Computed values

r2SCAN predicts that orthorhombic Ca₃GeO₄Cl₂ (Pnma) has an E_form of -2.78 eV atom⁻¹.

r2SCAN+rVV10 gives rhombohedral PtSc₃TeI₂ (R3m) an E_form of -1.25 eV atom⁻¹.

r2SCAN predicts that hexagonal sodium hydride (P6₃/mmc) has an E_form of -0.23 eV atom⁻¹. Experiment gives NaH (rock-salt, Fm-3m) a formation enthalpy of -13.8 kcal/mol (298 K).

r2SCAN predicts that tetragonal molybdenum monoarsenide (I4₁md) has an E_form of -0.23 eV atom⁻¹.

optB86b-vdW predicts that YTeSe4 (Cmc21) has an E_form of -0.69 eV atom⁻¹.

r2SCAN gives trigonal EuCd₂P₂ (P3̄m1) an E_form of -0.76 eV atom⁻¹.

r2SCAN+rVV10 gives αII-vanadyl phosphate an E_form of -2.46 eV atom⁻¹. In experiments on VO(PO4) (phase not stated), the formation enthalpy is -1658.5 kJ/mol (298 K).

r2SCAN gives monoclinic MgAu₈ (C2/m) an E_form of -0.17 eV atom⁻¹.

r2SCAN gives orthorhombic TiNiP (Pnma) an E_form of -1.13 eV atom⁻¹.

r2SCAN gives hexagonal CeNiGe (P6₃/mmc) (non-spin-polarized) an E_form of -0.75 eV atom⁻¹.

r2SCAN+rVV10 gives rhombohedral ordered Ba₀.₅Ca₀.₅Se (R3̄m) an E_form of -2.33 eV atom⁻¹.

r2SCAN gives Ba3Sc4O9 (R-3) an E_form of -3.53 eV atom⁻¹.

r2SCAN predicts that TlCu3Se2 (R3m) has an E_form of -0.18 eV atom⁻¹.

PBE gives tetragonal La₂Si (I4/mcm) an E_form of -0.43 eV atom⁻¹.

r2SCAN gives La6ThO10(O2) (P2/m) an E_form of -3.48 eV atom⁻¹.

r2SCAN predicts that cubic SmPd₂Pb (Fm3̄m) has an E_form of -0.72 eV atom⁻¹.

r2SCAN+D4 predicts that distorted 1T-niobium ditelluride has an E_form of -0.55 eV atom⁻¹.

r2SCAN predicts that BaRuGe3 (I4mm) has an E_form of -0.39 eV atom⁻¹.

r2SCAN+rVV10 predicts that trigonal lithium hexafluoroplumbate (P3̄1m) has an E_form of -2.67 eV atom⁻¹.

r2SCAN predicts that alpha-lithium amide (I4̄) has an E_form of -0.56 eV atom⁻¹. Experimentally, it has a formation enthalpy of -179.5 kJ/mol (single crystal, 298 K).

r2SCAN+rVV10 gives trigonal Rb₂CuRhCl₆ (P3̄m1) an E_form of -1.45 eV atom⁻¹.

PBE gives hcp Y (P63/mmc) an E_form of 0.00 eV atom⁻¹.

r2SCAN gives rhombohedral Sr₃GdRhO₆ (R3̄c) an E_form of -2.78 eV atom⁻¹.

r2SCAN predicts that Ti2CuCd (P4/mmm) has an E_form of -0.06 eV atom⁻¹.

r2SCAN+rVV10 predicts that Hg3PCl3 (P-3m1) has an E_form of -0.62 eV atom⁻¹.

r2SCAN gives rhombohedral ordered PdAs₁.₅P₀.₅ (R3̄) an E_form of -0.34 eV atom⁻¹.

r2SCAN gives ReRh2Pt (Pmma) an E_form of -0.13 eV atom⁻¹.

r2SCAN+rVV10 gives InTiSeBr5 (P2/m) an E_form of -1.14 eV atom⁻¹.

r2SCAN predicts that U2Mo3Ge4 (P21/c) has an E_form of -0.33 eV atom⁻¹.

r2SCAN+rVV10 gives Ag3BO3 (R32) an E_form of -0.98 eV atom⁻¹.

HSE06+D3 gives triclinic Sb₂Te₅O₁₆F₈ (P1) an E_form of -1.33 eV atom⁻¹.

PBE gives cubic Sr₃Ir₄Sn₄ (I4̄3m) an E_form of -0.49 eV atom⁻¹.